First-principles data

## Ti2AlC MAX phase (P63/mmc), +3% biaxial strain in the (0001) plane
GGA-PBEsol results
ε_⊥ (normal to the (0001) plane): -1.308 %

## graphite (C) (P63/mmc, #194), biaxially strained by +2.4% in the (0001) plane
rev-vdW-DF2 results
ε_⊥ (normal to the (0001) plane): 0.410 %